Simulation summary

Calculations on BaFe2(P2O7)2 (space group C2/c) with r2SCAN+U yield an average on-site force constant of Ba of 76 N/m, an average on-site force constant of Fe of 254 N/m, an average on-site force constant of P of 1011 N/m and an average on-site force constant of O of 362 N/m. With r2SCAN+rVV10, we obtain for Na2AgSb (space group Cmcm) a Na root mean square displacement (1D RMSD) at 298 K of 0.164 Å, an Ag root mean square displacement (1D RMSD) at 298 K of 0.144 Å and a Sb root mean square displacement (1D RMSD) at 298 K of 0.116 Å.